compound	symmetry	method	result
radium molybdenum nitride Ra3MoN4	Pbca	HSE06	calculated least direct gap 2.58 eV
Ag1 Cu1 Hg1 S4 Si1	I-4	HSE06	calculated least direct gap 1.47 eV; calculated band gap with spin-orbit coupling 1.46 eV
CuGa2AsSe2	I-4m2	HSE06	calculated least direct gap 0.94 eV
Ca1 P2 Si1	P41212	HSEsol	calculated least direct gap 1.63 eV; density 2.61 g/cm³; energy above competing phases 24 meV/atom